Computed values

Q: What does r2SCAN+rVV10 give for InAl2BiSb2 [#156]?
A: The bulk modulus is 50 GPa.

Q: What does r2SCAN give for LiNi2Al [#225]?
A: The bulk modulus is 130 GPa.

Task: estimate the r2SCAN result for Mg4GaB4N [P-3m1].
Answer: bulk modulus 103 GPa

Q: What does r2SCAN+rVV10 give for CdZnSeS [#156]?
A: The bulk modulus is 64 GPa.

Task: estimate the r2SCAN result for La8NiRh5 [#82].
Answer: bulk modulus 59 GPa

Q: What does r2SCAN give for HfIr3B4 [P63/m]?
A: The bulk modulus is 279 GPa.

Q: What does r2SCAN give for AlZr6N8 [#225]?
A: The bulk modulus is 247 GPa.

Task: estimate the PBEsol result for rock-salt lutetium monotelluride.
Answer: bulk modulus 74 GPa